DFT results

r2SCAN gives ZnMnSi [P4/nmm, #129] (remark: not the ground state) a volume of 13.7 Å³ per atom.
rMS-RPBEl predicts that SrCdCu₄O₆ [Pmm2, #25] has a density of states within about 0.4 eV of the Fermi level of 0.293 states/eV per atom.
HSEsol predicts that C₁₄H₁₄N₄O₄ [P1̄, #2] (at 1 GPa) has a calculated smallest direct gap of 3.104 eV.
r2SCAN predicts that SnGe₇C₂ [I4̄m2, #119] (-0.75% strain applied along the [100] axis) has a volume of 19.1 Å³ per atom.
PBEsol predicts that Rh2AgCu3 [P4/mmm] has a formation energy of 0.13 eV per atom.
PBEsol gives In3Al2As2Sb3 [R3m] (-2% biaxial strain in the (0001) plane) an energy relative to the unstrained cell of 7.812 meV/atom and a mean in-plane stress, positive in tension of -2.150 GPa.
HSE06 gives Y₃IrCuNiAl₃ [P6̄, #174] a density of states within about 0.4 eV of the Fermi level of 0.612 states/eV per atom.
PBEsol predicts that HfZr₂Mn₃ [P3̄m1, #164] (FM ordering) has a formation energy of -0.08 eV per atom.
r2SCAN gives Cs₃K₂AuSb₂ [R3̄m, #166] a calculated smallest direct gap of 1.726 eV.
HSE06 predicts that BaPdZn₃ [Pm3̄m, #221] (at 6 GPa) has a volume of 21.9 Å³ per atom.
HSEsol gives YNb2Al4 [I4/mmm] a bulk modulus of 127 GPa.
MACE-MPA-0 (machine-learned potential) gives Sc₂TiO [P6₃/mmc, #194] a volume of 16.0 Å³ per atom.
LDA gives HfO2 [Pmn21] (+3.38% shear strain between [100] and [010]) a mean electron effective mass of 1.03 electron masses.
PET-OMat-S (machine-learned potential) gives Ga3B2Sb5 [I-4m2] a volume of 24.9 Å³ per atom.
PET-OMAD-S+D3(BJ) (machine-learned potential) predicts that monoclinic CBr4 [C2/c] (at 8 GPa) (remark: without LO-TO splitting) has a highest zone-center phonon frequency of 671 cm⁻¹.
r2SCAN gives Y2Ni2CGe2 [C2/m] (at 4 GPa) a density of states within about 0.2 eV of the Fermi level of 0.607 states/eV per atom.